Simulation summary

## aminated monoclinic HfO2(001), with 3.8 bridging NH2 and 3.8 bridging OH per nm², O atom (in ClMoO2; bonded to Mo, and to Hf of the surface) of the adsorbed product of the step N-H* + MoO2Cl2 → N-MoO2Cl* + HCl, coverage 0.95 per nm²
HSE06 ΔSCF on r²SCAN+rVV10 geometries results
remark: its lab check passed, but had no case like this; the surface is metastable, as it has a lower form; the product may have lower forms
oxygen 1s ionisation energy referred to the adsorbate-free surface's vacuum level after calibration against a single measured line: 534.80 eV
O 1s binding energy shift relative to the substrate peak: 0.11 eV

## Cl substituting for Ti at the coincidence interface of C54 TiSi2(001) with Si-terminated 3C-SiC(111), one solute atom per 0.59 nm², matched at 3:7 surface cells, rotated by 10.7°, SiC strained by 1.6% and 1%, with a the shortest axis and c the longest
GGA-PBEsol results
remark: the same calculation in r2SCAN missed its lab check; an idealized interface, with no sites tried inside the SiC; the two sides sheared, so it depends on the coverage
solute-induced change in the work of separation per solute atom in the Rice-Wang model, solute on the TiSi2 side after fracture (negative = embrittling): -2.46 eV

## aluminum nitride, C atom occupying an Al lattice site (C_{Al}), charge -1, Cs symmetry
RPBE at r²SCAN's lattice results
mean separation of the defect's carbon atom from 3 neighbouring nitrogen atoms: 1.580 Å

## a-Si3N4 surface model with 4.3 NH2 sites and 4.3 NH sites per nm², etch step (*N)2SiF2 + HF(g) + H2O(g) → (*N)SiF3 + *NH + H2O(g) (HF breaking the Si-N back bond, with H2O as the proton's relay; once the site has reacted with 1 HF), at the Si that starts bonded to F at 1.59, F at 1.61, N at 1.73 and N at 1.75 Å, whose 1.73 Å bond breaks, 1.16 nm² cell
HSE06-D3(BJ)//r²SCAN+rVV10 results
remark: r2SCAN+rVV10 missed its lab check on barriers; its edge-sharing tetrahedra may be unusually reactive; one patch of a glass that a learned potential made; one site of one small amorphous model; the surface is metastable, as it has a lower form
activation energy E_a with respect to the adsorbed reactant state: 1.44 eV
transition-state energy relative to the separated reactants: 0.38 eV
E_a,rev (from adsorbed products): 1.01 eV

## oxidation by aqueous H2O2 of the Si–Si bond in silicon modeled as a Si(OH)F2–SiH3 cluster, 3 further explicit waters, etchant at 1 mol/L, multistep oxidation
r²SCAN-D4/SMD//B3LYP-D4 results
remark: this method missed its lab check
Gibbs free energy of the reactant complex relative to the separated reactants at 25 °C: 16.0 kJ/mol
Gibbs energy of the addition intermediate at 25 °C measured from the isolated reactants: 30.3 kJ/mol
second transition-state free energy at 25 °C for silicon–oxygen bond formation with hydrogen transfer and cleavage of the Si–Si and O–O bonds, referenced to infinitely separated reactants: 27.4 kJ/mol
product-complex free energy at 25 °C, referenced to the free reactants: -520.8 kJ/mol

## Cl_Ni in FM Ni(111) (site depth 4.0 Å)
rev-vdW-DF2 results
height h of Cl above the top atoms of the bare surface: -3.81 Å
Δr(Cl) relative to the lattice site: 0.36 Å
distance between Cl and the closest Ni atom: 2.28 Å
Bader effective charge of Cl: -0.48 e
change in the slab's magnetic moment: -0.9 μB
largest host-lattice atomic displacement u_max: 0.14 Å

## gaseous Ru(Me-amd)2(CO)2, name: dicarbonylbis(N,N'-dimethylacetamidinato)ruthenium
ωB97M-V without VV10//ωB97X-D3(BJ) results
remark: not checked against measurements
mean static electronic polarizability volume α′: 29.0 Å3

## Rh7Sc4Ge6 in Im-3m, r2SCAN structure
r²SCAN + SOC results
ballistic-limit conductance per cross-sectional area, current crossing the (001) plane: 0.337 ×10¹⁵ S/m²
ballistic-limit conductance per cross-sectional area, current crossing the (110) plane: 0.352 ×10¹⁵ S/m²
ballistic-limit conductance per cross-sectional area, current crossing the (111) plane: 0.355 ×10¹⁵ S/m²

## silicon in Fd-3m, substitutional Al on the Si site at the 90° Shockley partial dislocation, Burgers vector 1/6⟨112⟩, line along ⟨110⟩, glide plane (111), core structure: glide set, with the double-period reconstruction, one defect per 15.4 Å of line
HSE06 on r²SCAN geometries results
remark: not checked against measurements
ground-state charge of the core-segregated defect with E_F at the middle of the band gap: -1 e
ground-state charge of the defect in bulk material away from the dislocation, E_F at the middle of the band gap: -1 e

## amorphous form of InGaZnO4, O atom (bonded to 2 Ga and 1 Zn; 3.54 Å from the defect) at an O vacancy (charge 0; the missing O was bonded to 1 In and 3 Zn; nearest metals Zn at 1.6 Å, Zn at 1.8 Å, In at 1.9 Å, Zn at 2.5 Å and Ga at 3.3 Å)
r²SCAN results
remark: not checked against measurements; a learned potential made the glass; with the core hole its sign may differ
initial-state contribution to the O 1s binding energy shift from the average over O atoms in the defect-free film: 0.05 eV
O 1s BE shift (initial state only, same atom, defective minus pristine): -0.03 eV

## substitutional Ti on the Zr site in freestanding 1T-ZrSe2 monolayer
r²SCAN+rVV10 + SOC results
remark: such values missed their lab check
transition level ε(+2/0) measured from the VBM: -0.73 eV
transition level ε(+2/0) measured down from the CBM: 1.42 eV
(+2/0) charge transition level relative to the vacuum level: -6.56 eV
transition level ε(0/−1) measured from the VBM: 0.72 eV
transition level ε(0/−1) measured down from the CBM: -0.03 eV
(0/-1) charge transition level relative to the vacuum level: -5.11 eV

## (110) MgO/BeO superlattice in the rock-salt structure, 2 and 2 cation planes in turn, stress-free, space group P1, pseudocubic axes a ≤ b
r²SCAN+rVV10 results
remark: this method missed its lab check; the rock-salt cell is probably only metastable
soft phonon frequency for polarization along a: 213 cm⁻¹
soft-mode wavenumber along b: 472 cm⁻¹
ω_soft (E ∥ c): 382 cm⁻¹
soft-mode fraction of the ionic dielectric constant along a: 0.14
fraction of the b-axis ionic permittivity due to the soft mode: 0.12
soft-mode fraction of the ionic dielectric constant along c: 0.13

## the gas-phase oxidative addition IrCp(CO) + H2O → IrHCp(OH)(CO)
PW6B95-D3(BJ)//ωB97X-D3(BJ) results
remark: the same calculation in ωB97M-V missed its lab check on activation energies; strong spin-orbit coupling is left out
ΔH‡(298 K) relative to separated reactants on the triplet surface: 122.7 kJ/mol

## gas-phase dissociative ionization e⁻ + NEt → H2CN + CH3⁺ + 2 e⁻, parent molecule: ethylnitrene
B2GP-PLYP-D3(BJ)//ωB97X-D3(BJ) results
remark: not checked against measurements
0 K thermochemical limit for the reaction: 10.69 eV

## amorphous In-Ga oxide (In:Ga = 1:5), O atom (bonded to 2 In and 1 Ga; 3.45 Å from the defect) at interstitial H (charge -1; as H on metal; nearest metals Ga at 1.6 Å, In at 2.5 Å, Ga at 3.0 Å, Ga at 3.2 Å and Ga at 3.5 Å)
HSE06 on r²SCAN geometries results
remark: such values missed their lab check; a learned potential made the glass; usually not the lowest form at this charge
nuclear quadrupole coupling constant C_Q of ¹⁷O: 5.01 MHz

## gas-phase reaction CoCp(chd) + H2 → CoH(chd) + CpH, chd: 1,3-cyclohexadiene
CCSD(T)//PBE0-D3(BJ) results
remark: not checked against measurements; the saddle lies below the separated products; a large T1 diagnostic; the products need a change of spin; oxidative addition wasn't searched
enthalpy of activation at 298 K (one step, relative to separated reactants): 206.4 kJ/mol